DFT results

## reaction Ru(CH2CHCHCH2)(PhEt)* + O* → Ru(CH2CHCHCH)(PhEt)* + OH* on Ru(0001) precovered with 7.5 O per nm², 1.59 nm² cell, PhEt: ethylbenzene
harmonic transition-state theory on r2SCAN+rVV10//rev-vdW-DF2 results
remark: the same calculation in rev-vdW-DF2 missed its lab check on clean surfaces' barriers; an adsorbate's ring lies on the surface, and has nearly left its metal; an adsorbed state may be short-lived; the barrier may be far too high, as the path may not begin at the reactant's lowest pose; may be too fast, as any rise to the separated fragments isn't counted
log10 of the forward rate constant in s⁻¹ (200 °C, per site at unit coverages): -5.3
log10 of the forward rate constant in s⁻¹ (300 °C, per site at unit coverages): -2.0
log10 of the forward rate constant in s⁻¹ (400 °C, per site at unit coverages): 0.2

## 4H-SiC, Mg–C defect pair (Mg_Si–C_Si), 4H polytype, charge -2, on the Si site with 4 C at 1.88 to 1.89 Å, atom: C with 3 Si at 1.80 to 1.81 Å and 1 Mg at 2.08 Å, 2.1 Å from the defect
PBEsol ΔSCF on r2SCAN geometries results
remark: such values missed their lab check
core-level C 1s binding-energy shift (relative to the same site in the perfect crystal): -1.94 eV
core-level C 1s binding-energy shift (relative to the mean over C's sites in the perfect crystal): -1.97 eV

## ZnInGaO4 in R3m, rhombohedral, Pb at the Ga position (Pb_Ga), ordered model, q = +1, n_def = 1×10²⁰ cm⁻³, without phonon-carrier scattering
PBEsol (partly with r2SCAN force constants) + T-matrix and Boltzmann transport results
remark: the same calculation in r2SCAN missed its lab check on dopants that give free carriers; the defect's scattering is probably a little low; the real, disordered material conducts heat much less well
mean phonon-defect scattering rate (0.5 THz): 0.037 ns⁻¹
mean phonon-defect scattering rate (1 THz): 0.79 ns⁻¹
mean phonon-defect scattering rate (1.5 THz): 7.6 ns⁻¹
mean phonon-defect scattering rate (2 THz): 59 ns⁻¹
mean phonon-defect scattering rate (3 THz): 63 ns⁻¹
mean phonon-defect scattering rate (4 THz): 37 ns⁻¹

## MgO in Fm-3m, N on O's site, net spin 1 μB at charge +2 and 2 μB at charge +1
DD-r2SCAN + one-dimensional multiphonon theory with HSE06 coupling results
remark: one charge is never the lowest (negative U); one vibration describes it poorly; the carrier moves to other atoms on the way, and a lower barrier may exist; other routes probably dominate; such values missed their lab check badly, and real capture can be far faster
direct multiphonon capture cross-section at 300 K (electron capture at charge +2): 2.9e-17 cm²

## bare β-Si3N4(0001), N atom (in C2H6N; bonded to 2 C, and to Si of the surface) of reacted Ti(NMe2)4 (split into C6H18N3Ti (on N and Si) and C2H6N (on Si)), coverage 0.67 per nm²
PBEsol ΔSCF on r2SCAN+rVV10 geometries results
remark: its lab check passed, but had no case like this; the surface is metastable, as it has a lower form; other products may be lower
core-level N 1s binding energy (from the vacuum level of the adsorbate-free surface, calibrated to one measured line): 403.99 eV
core-level N 1s binding-energy shift (relative to the substrate's own line): 1.18 eV

## O vacancy occupied by a single H atom in amorphous In-Sn-Zn-O (In:Sn:Zn = 1:1:1), averaged over sites
HISS + transition-state theory with r2SCAN prefactors results
remark: a learned potential made the glass; not checked against measurements; in r2SCAN it would probably ionise first at some sites
log10 of the lowest-barrier hop's rate per second (charge +1, H moves among the metals, at 100 °C): -15.9
log10 of the lowest-barrier hop's rate per second (charge +1, H moves among the metals, at 250 °C): -7.5
log10 of the lowest-barrier hop's rate per second (charge +1, H moves among the metals, at 400 °C): -2.8

## InP in F-43m, cubic, ordered alloy with Y substituting for 1 of 8 In atoms, charge-neutral In7YP8 cell with F-43m symmetry, under [111] uniaxial tensile stress, remaining stresses zero
RPBE results
true tensile stress (at 13.9% tensile strain): 8.04 GPa
true tensile stress (at 15% tensile strain): 7.97 GPa
true tensile stress (at 15.6% tensile strain): 7.83 GPa
true tensile stress (at 16.2% tensile strain): 7.59 GPa
true tensile stress (at 17.5% tensile strain): 6.67 GPa

## aqueous SiH2(GeH3)-GeH3 + F⁻ reaction (Si–Ge cleavage, SiGe cluster model), 2 added explicit waters, c(etchant) = 1 mol/L, along the associative path
LC-ωPBE-D3(BJ)/SMD//B3LYP-D4 results
remark: this method missed its lab check; no saddle was found, so a constrained structure stands in for it; in ωB97M-V/SMD it lies below a neighboring minimum, so is no barrier from that side
Gibbs energy of the second transition state relative to the separated reactants (Si-Ge breaks, 25 °C): 77.0 kJ/mol

## Ta2N in P-3m1, trigonal, unsupported Ø 0.58 nm nanowire with [2-1-10] axial orientation, made, 6-atom Ta4N2 repeat unit
r²SCAN results
share of the bulk's bonds lost in the ideal cut (bonds of up to 2.61 Å): 17 %
share of undercoordinated atoms in the ideal cut: 67 %

## Si0.5Ge0.5(100)-(2×1) slab whose dimer atoms each carry one Cl, Si atom (in H2ISi; bonded to 2 H and I, and to Cl of the surface) of reacted SiH2I2 (split into ClH2ISi (with Cl from the slab, with no bond to the surface) and I (on Ge)), areal coverage of 0.82 per square nanometer
PBEsol ΔSCF on r2SCAN+rVV10 geometries results
remark: its lab check passed, but had no case like this; one random arrangement of the alloy; other products may be lower
core-level Si 2p3/2 binding energy (from the vacuum level of the adsorbate-free surface, calibrated to one measured line): 107.17 eV
core-level Si 2p3/2 binding-energy shift (relative to the substrate's own line): 1.80 eV

## wurtzite GaN, Cd at the Ga position (Cd_Ga), charge 0, spin 1/2, about Cs symmetry, nucleus: Ga with 4 N at 1.94 to 1.95 Å, 1.95 Å from the atom with the most spin
HSE06 results
quadrupole coupling eQVzz/h of ⁶⁹Ga: 13.5 MHz
field-gradient asymmetry η: 0.05
net spin on the atom (in its Voronoi cell): -0.005 electrons
net s spin on the atom (in its PAW sphere): -0.005 electrons
net p spin on the atom (in its PAW sphere): -0.009 electrons
net d spin on the atom (in its PAW sphere): 0.009 electrons

## amorphous In-Zn oxide (In:Zn = 1:2), Zn atom (bonded to 4 O; 2.50 Å from the defect) at an O vacancy (charge +2; the missing O was bonded to 2 In and 2 Zn; nearest metals In at 2.4 Å, In at 2.4 Å, Zn at 2.5 Å, Zn at 2.5 Å and Zn at 2.8 Å)
r²SCAN results
remark: not checked against measurements; a learned potential made the glass; includes a lasting rearrangement of the glass; without the cell's charged background, about 0.2 eV higher per unit of positive charge; with the core hole its sign may differ
initial-state Zn 1s binding-energy shift (relative to its element's mean in the defect-free film): 0.34 eV
initial-state Zn 1s binding-energy shift (relative to the same atom without the defect): 0.26 eV

## otherwise H-terminated Ge(110), reaction GeH3* + H* → GeH2* + H2(g) (elimination from an adsorbed fragment; the group's H leaves with the other site's H) at two bonded surface atoms (Ge-GeH3 and Ge-H), surface cell area 1.36 nm²
rev-vdW-DF2//r2SCAN+rVV10 results
remark: not checked against measurements
reaction energy (to the separated products, at the best site found): 1.31 eV

## a shorted capacitor of wurtzite Al0.67Sc0.33N (0001) between Ru(0001) electrodes, 8 cation planes thick, ordered alloy with zigzag chains of the rarer cation, hcp Ru strained to fit the film, abrupt single-domain model, polarized from bottom to top, with one N moved from the film's outermost layer into the electrode at the bottom interface, one per 83 Å², neutral cell, planes counted from the interface that the polarization points away from
r2SCAN+rVV10 results
remark: not checked against measurements
mean cation Bader charge in cation plane 7: 2.22 e
mean cation Bader charge in cation plane 8: 2.12 e

## amorphous gallium-zinc oxide (5:1 Ga:Zn), O atom (bonded to 2 Ga and 1 Zn at 1.82 to 1.94 Å), no defects, quench #3
r2SCAN with semicore states results
remark: such values missed their lab check; a learned potential made the glass
quadrupole coupling C_Q of ¹⁷O: 5.37 MHz

## ScAl in No. 221, Bi-on-Al substitution
PBEsol on r2SCAN geometries results
remark: not checked against measurements
solution energy (against bulk Bi and bulk Al): 0.90 eV

## amorphous In-Ga-Zn oxide (In:Ga:Zn = 1:3:6), Zn atom (bonded to 5 O; to 4 O without the defect; 2.45 Å from the defect) at interstitial H (charge -1; as a hydroxyl; nearest metals Zn at 2.4 Å, Zn at 2.4 Å, Ga at 2.6 Å, In at 2.7 Å and Ga at 3.0 Å)
r²SCAN results
remark: such values missed their lab check; a learned potential made the glass; metals trap two of the electrons, and in HSE06 such forms are almost never as stable as charge +1; includes a lasting rearrangement of the glass
quadrupole coupling C_Q of ⁶⁷Zn: 23.3 MHz
field-gradient asymmetry η: 0.72

## cubic perovskite SrTiO3, C at the O position (C_O), atoms exchanged with reservoirs of the pure elements
rev-vdW-DF2 with HSE06 band edges results
remark: an unsure finite-size correction; not checked against measurements
formation energy with Fermi level in mid gap: 2.73 eV
most stable charge with Fermi level in mid gap: 6 e

## amorphous In-Ga-Zn oxide (In:Ga:Zn = 3:2:1), O atom (bonded to 2 Ga and 1 Zn; 3.84 Å from the defect) at interstitial H (charge -1; as a hydroxyl; nearest metals Zn at 2.4 Å, Zn at 2.6 Å, Ga at 2.7 Å, In at 2.7 Å and In at 3.0 Å)
LAK on r2SCAN geometries results
remark: such values missed their lab check; a learned potential made the glass; metals trap two of the electrons, and in HSE06 such forms are almost never as stable as charge +1; includes a lasting rearrangement of the glass
quadrupole coupling C_Q of ¹⁷O: 5.82 MHz

## baddeleyite (ZrO2), Ta–La defect pair (Ta_Zr–La_Zr), charge +1, spin 1/2, about C1 symmetry, nucleus: Zr with 7 O at 2.01 to 2.71 Å, 2.71 Å from the atom with the most spin
r2SCAN on HSE06 geometries results
remark: not checked against measurements; a lower, rearranged state exists; the sign means little, as η is near 1
quadrupole coupling eQVzz/h of ⁹¹Zr: -26.4 MHz

## TaC in Fm-3m, randomly placed F atoms on C sites, 12.0 per 100 lattice sites, or 24% of the C sites
r2SCAN on PBEsol geometries results
remark: the lattice partly rebuilt itself on relaxing
rough share of the projected density of states at the Fermi level (on Ta): 90 %
rough share of the projected density of states at the Fermi level (on C): 8 %
rough share of the projected density of states at the Fermi level (on F): 2 %

## monoclinic HfO2 in P21/c, Si on Hf's site next to a vacancy of O, on the O site with 3 Hf neighbours at a mean 2.08 Å, net spin 1 μB at charge +1 and 0 μB at charge 0, in a metastable form at charge +1
r²SCAN results
remark: one charge is never the lowest (negative U); the host also self-traps holes; such barriers missed their lab check, and real ones can be far lower
classical capture barrier from the configuration-coordinate curves (hole capture at charge 0): 0.37 eV
Marcus capture barrier (hole capture at charge 0): 0.31 eV

## Pca2₁ Hf0.5Zr0.5O2 with 3.12% Zn on cation sites, compensated by vacancies on 1.56% of O sites, (001) thin film, in-plane biaxial strain -2%, one Zr16Hf15ZnO63 quasirandom supercell, homogeneous ferroelectric switching along the Pbcm path in which O²⁻ penetrates the cation planes
HSE06 on r2SCAN+rVV10 geometries results
remark: not checked against measurements
switching barrier: 147.4 meV per formula unit

## BiSbTe3 in P2/m, monoclinic, Si at the Te position (Si_Te), ordered alloy, 2n, first shell of 1 Sb plus 2 Bi averaging 3.04 Å
HSE06 results
remark: an unsure finite-size correction; spin-orbit coupling matters here, and is left out; this method missed its lab check
transition level above valence band (0/-2): 0.24 eV
transition level below conduction band (0/-2): 0.40 eV